First-principles data

1. SnPtLu (P-62m, #189), r2SCAN-relaxed structure: r²SCAN Fermi velocity averaged over the Fermi surface 5.77 ×10⁵ m/s
2. vacancy-compensated ZrO₂:La (space group Pca21, 6.25 at.% La on a cation basis, 1.56% of O sites empty, dopants filling neighboring cation planes ⊥ c in turn), mechanically free, Zr₃₀La₂O₆₃ cell, homogeneous polarization reversal along the pathway through the tetragonal polymorph: HSE06 on r2SCAN+rVV10 geometries computed bandgap (at the transition state) 5.05 eV
3. anatase (TiO₂), (Y_Ti + Hᵢ) complex, charge 0, atom: O with 1 H at 0.97 Å, 2 Ti at 2.15 to 2.16 Å and 1 Y at 2.29 Å, 1.0 Å from the defect: r2SCAN ΔSCF (remark: such values missed their lab check) O 1s core-electron binding energy shift (ΔCEBE) relative to the pristine lattice 1.47 eV, O 1s BE shift due to initial-state effects, relative to the perfect lattice 0.39 eV, screening contribution to the O 1s binding-energy shift with respect to the pristine crystal 1.08 eV
4. gaseous InH3(NHMe2), name: (dimethylamine)trihydridoindium: ωB97M-V without VV10//ωB97X-D3(BJ) (remark: not checked against measurements) static electronic polarizability (αxx + αyy + αzz)/3 11.7 Å3